* low-density a-InGaZnO4 model with ρ = 4.75 g·cm⁻³, O atom (bonded to 1 In and 2 Ga at 1.86 to 2.12 Å), quenched structure 6, no defects: HSE06 on r2SCAN geometries (remark: such values missed their lab check; a learned potential made the glass) quadrupole coupling C_Q of ¹⁷O 5.24 MHz